First-principles data

SevenNet-0 (machine-learned potential) run on Al2O6PbSn [#146], neutral vacancy on the Sn sublattice, 40-atom cell, μi = μi(pure element) (remark: doubtful) finished: ΔEf = 4.42 eV